DFT results

HISS gives Sc4IrCu3 [I4/mmm, no. 139] (I4/mmm-ordered, unlike-pair fraction 42%) a computed bandgap energy of 0.00 eV.
BEEF-vdW predicts that LaSeH [P-6m2, no. 187] has a bulk modulus B0 of 69 GPa.